Computed values

formula & space group & case & method & remark & result \\
\hline
HfO$_{4}$Zr & Pc & complex of Al incorporated on the Hf sublattice and N incorporated on the O sublattice (Al$_{\mathrm{Hf}}$–N$_{\mathrm{O}}$), polar orthorhombic phase, Hf and Zr in alternate (001) planes, charge +3, spin 1/2, on the O site with 2 Hf and 1 Zr at a mean 2.11 Å, about C1 symmetry, nucleus: Al with 4 O at 1.79 to 1.89 Å, 1 N at 1.94 Å, 1 Hf at 2.91 Å and 1 Zr at 2.93 Å, part of the defect, 1.94 Å from the atom with the most spin & HSE06 hybrid DFT & - & ²⁷Al quadrupolar coupling constant 12.9 MHz; η 0.76; ∫(ρ↑ − ρ↓) dV over the atom's Voronoi cell 0.017 electrons; atomic s spin population ρ$_{s}$ (PAW sphere) 0.004 electrons; atomic p spin population ρ$_{p}$ (PAW sphere) 0.008 electrons; d-projected spin magnetization within the atom's PAW sphere 0.005 electrons \\
alpha-Al2O3 & R-3c & Ga on Al's site next to Si on Al's site, charge 0, spin 1/2, about C3 symmetry, nucleus: Al with 6 O at 1.84 to 2.01 Å, 3.31 Å from the atom with the most spin, mean of 3 alike & HSE06 hybrid DFT & this charge is never the stable one & ²⁷Al quadrupolar coupling constant -5.20 MHz; η 0.30; ∫(ρ↑ − ρ↓) dV over the atom's Voronoi cell 0.001 electrons \\
AlN & - & complex of Hf incorporated on the Al sublattice and Sc incorporated on the Al sublattice (Hf$_{\mathrm{Al}}$–Sc$_{\mathrm{Al}}$), charge 0, spin 1/2, about C1 symmetry, nucleus: Al with 4 N at 1.88 to 1.89 Å, 5.4 Å from the atom with the most spin & r2SCAN on HSE06 geometries & - & ²⁷Al quadrupolar coupling constant 1.67 MHz; ∫(ρ↑ − ρ↓) dV over the atom's Voronoi cell 0.005 electrons \\
α-quartz O$_{2}$Si & - & complex of Al incorporated on the Si sublattice and Sn incorporated on the Si sublattice (Al$_{\mathrm{Si}}$–Sn$_{\mathrm{Si}}$), charge 0, spin 1/2, about C1 symmetry, nucleus: Al with 4 O at 1.69 to 1.82 Å, part of the defect, 1.82 Å from the atom with the most spin & HSE06 hybrid DFT & HSE06, which gave the structure, may spread the hole too far & ²⁷Al quadrupolar coupling constant 15.8 MHz; η 0.47; ∫(ρ↑ − ρ↓) dV over the atom's Voronoi cell -0.013 electrons; atomic s spin population ρ$_{s}$ (PAW sphere) -0.003 electrons; atomic p spin population ρ$_{p}$ (PAW sphere) -0.007 electrons; d-projected spin magnetization within the atom's PAW sphere -0.004 electrons \\